Calculated properties

When NaBiGe₂Cl₈ (P-1, no. 2) is calculated with r2SCAN + SOC, the energy separation of the spin-split valence bands is 0.00 meV, the valence-band linear Rashba/Dresselhaus spin-splitting coefficient is 0.00 eV Å, the conduction-band spin splitting is 0.00 meV and the linear spin-splitting coefficient of the conduction band is 0.00 eV Å.